Simulation summary

compound  case  functional  Si-As bond length (4 nearest As atoms) [angstrom]  k_stretch(Si–As) for the 4 nearest As atoms [eV/Å²]
GaAs  Si dopant on a Ga site (Si_Ga), charge +1  DFT-r2SCAN  2.40  6.3